We ran r2SCAN meta-GGA on La<sub>3</sub>SiO in Pm-3m, no. 221 and found that its formation energy from the elements is -1.49 eV atom⁻¹.

We ran r2SCAN meta-GGA on half-Heusler LiCaP and found that its formation energy from the elements is -1.11 eV atom⁻¹.

We ran r2SCAN meta-GGA on BaMg<sub>4</sub>Si<sub>3</sub> in P4/mmm, no. 123 and found that its formation energy from the elements is -0.34 eV atom⁻¹.

When CuGe<sub>2</sub>O<sub>5</sub>(OH) in Pmn2<sub>1</sub>, no. 31 is calculated with r²SCAN+rVV10, the formation energy from the elements is -1.42 eV atom⁻¹.

We ran HSEsol on Cs2GeCl6 in Fm-3m and found that its formation energy from the elements is -1.56 eV atom⁻¹. When it is measured, the formation enthalpy is -1451 kJ/mol (single crystal, 298 K).

When Hf<sub>3</sub>Ta<sub>5</sub>Rh<sub>10</sub>Al<sub>2</sub> in P4/mmm, no. 123 is calculated with GGA-PBE, the formation energy from the elements is -0.70 eV atom⁻¹.

We ran r2SCAN meta-GGA on LiAgCuF<sub>4</sub> in I-4, no. 82 and found that its formation energy from the elements is -1.94 eV atom⁻¹.

We ran r2SCAN meta-GGA on Sr2Pb2SmCu3O8 in P4/mmm and found that its formation energy from the elements is -1.91 eV atom⁻¹.